r2SCAN gives monoclinic lithium manganese(III) oxide (remark: not the ground state) a mean distance d_avg of the 2 nearest atoms from the Li site of 2.092 Å.

r2SCAN predicts that Au1 Li1 Rb2 Se2 (space group C2/m) has a mean distance d_avg of the 2 nearest atoms from the Li site of 2.400 Å.

r2SCAN predicts that Au1 K2 Li1 S2 (space group C2/m) has a mean distance d_avg of the 2 nearest atoms from the Li site of 2.280 Å.